First-principles data

HSE06 on r2SCAN geometries run on a-InGaZnO₄ obtained at a quenching rate of 3 K ps⁻¹, O atom (bonded to 1 Ga and 2 Zn; 3.44 Å from the defect) at an O vacancy holding two H (charge +2; as one H on metal and a hydroxyl; the missing O was bonded to 2 In and 1 Ga; nearest metals Ga at 1.9 Å, In at 2.0 Å, In at 2.3 Å, Ga at 3.3 Å and Zn at 3.6 Å) (remark: such values missed their lab check; a learned potential made the glass) finished: nuclear quadrupole coupling constant C_Q of ¹⁷O = -3.83 MHz
LAK on r2SCAN geometries run on In-Zn-O in the amorphous phase (In:Zn at. ratio 1:1), O atom (bonded to 1 In and 3 Zn; 3.65 Å from the defect) at interstitial H (charge +1; as a hydroxyl; nearest metals Zn at 2.3 Å, Zn at 2.5 Å, In at 2.7 Å, Zn at 2.7 Å and In at 2.9 Å) (remark: such values missed their lab check; a learned potential made the glass; includes a lasting rearrangement of the glass) finished: nuclear quadrupole coupling constant C_Q of ¹⁷O = -1.34 MHz